First-principles data

Task: estimate the GGA-PBEsol result for ZrTa6C7 (R-3m) (-0.75% biaxial strain in the (0001) plane).
Answer: volume 11 Å³ per atom

Q: What does GGA-PBEsol give for orthorhombic NiCoFe$_{3}$ (Fmm2, orthorhombic) ((100) plane strained biaxially by -1.2%)?
A: The volume is 11 Å³ per atom.